{"formula": "boron nitride", "sg": "P-6m2", "measured": "BN (hexagonal, P63/mmc): formation enthalpy -59.97 kcal/mol (298 K, fluorine combustion calorimetry)", "xc": "LDA", "energy of formation [eV/atom]": -1.54}
{"formula": "PbSeO3", "sg": "P21/m", "measured": "formation enthalpy -537.6 kJ/mol (monoclinic, 298 K)", "xc": "r²SCAN", "remark": "doubtful: it includes the strain energy of another functional's geometry", "energy of formation [eV/atom]": -1.17}
{"formula": "MoFeAl", "sg": "I4mm", "xc": "PBEsol", "energy of formation [eV/atom]": -0.24}
{"formula": "ScNb3Re2", "sg": "Imm2", "xc": "PET-OMAD-S (machine-learned potential)", "energy of formation [eV/atom]": -0.08}
{"formula": "B6P5As", "sg": "Cm", "xc": "PBEsol", "energy of formation [eV/atom]": -0.36}
{"formula": "ScTaPb2Ge2", "sg": "C2", "xc": "PBE", "energy of formation [eV/atom]": 0.03}
{"formula": "TaN", "sg": "P-62m", "measured": "TaN (phase not stated): formation enthalpy -252.3 kJ/mol (298 K)", "xc": "AM05", "remark": "doubtful: it includes the strain energy of another functional's geometry", "energy of formation [eV/atom]": -1.45}
{"formula": "Au2InSn", "sg": "Pmn21", "xc": "r²SCAN", "remark": "doubtful: it includes the strain energy of another functional's geometry", "energy of formation [eV/atom]": -0.17}
{"formula": "SrHBr", "sg": "P4/nmm", "xc": "PBEsol", "energy of formation [eV/atom]": -1.52}
{"formula": "rhombohedral LaGaO3", "sg": "R-3c", "xc": "LDA", "energy of formation [eV/atom]": -2.98}
{"formula": "Zn6Al3GaO12", "sg": "Pm", "xc": "WC", "remark": "doubtful: it includes the strain energy of another functional's geometry", "energy of formation [eV/atom]": -1.98}
{"formula": "YAgIn", "sg": "I4mm", "xc": "PBE", "energy of formation [eV/atom]": -0.31}
{"formula": "Au3CuSn4", "sg": "P2/m", "xc": "PET-OMAD-S (machine-learned potential)", "energy of formation [eV/atom]": -0.17}
{"formula": "ScAlN2", "sg": "P3m1", "xc": "r2SCAN+rVV10", "remark": "doubtful: it includes the strain energy of another functional's geometry", "energy of formation [eV/atom]": -1.74}
{"formula": "HfSnS2Se2", "sg": "Pm", "xc": "vdW-DF-C09", "remark": "doubtful: it includes the strain energy of another functional's geometry", "energy of formation [eV/atom]": -0.99}
{"formula": "RbK3Se2Br6Cl6", "sg": "R3m", "xc": "r2SCAN+rVV10", "remark": "doubtful: it includes the strain energy of another functional's geometry", "energy of formation [eV/atom]": -1.28}
{"formula": "BaCaAl4Ga4", "sg": "Cmmm", "xc": "rSCAN", "remark": "doubtful: it includes the strain energy of another functional's geometry", "energy of formation [eV/atom]": -0.39}
{"formula": "In2GaAl3P5N", "sg": "P31m", "xc": "PBE", "energy of formation [eV/atom]": -0.41}
{"formula": "vulcanite copper(II) telluride", "measured": "formation enthalpy -6 kcal/mol (298 K)", "xc": "r2SCAN+D3(BJ)", "energy of formation [eV/atom]": -0.05}
{"formula": "In3GaP4", "sg": "P-43m", "xc": "PBEsol+D3(BJ)+SOC", "remark": "doubtful: it includes the strain energy of another functional's geometry", "energy of formation [eV/atom]": -0.19}
{"formula": "BaCaTiRuO6", "sg": "Pmmm", "xc": "r²SCAN", "energy of formation [eV/atom]": -2.68}
{"formula": "Na5ReO6", "sg": "C2/m", "xc": "r²SCAN", "energy of formation [eV/atom]": -1.91}
{"formula": "HfZrSe4", "sg": "C2/m", "case": "sheet, 1 layer", "xc": "rev-vdW-DF2", "remark": "doubtful: it includes the strain energy of another functional's geometry", "energy of formation [eV/atom]": -1.29}
{"formula": "TiPtSe2STe", "case": "two-dimensional structure", "xc": "WC", "remark": "doubtful: it includes the strain energy of another functional's geometry", "energy of formation [eV/atom]": -0.66}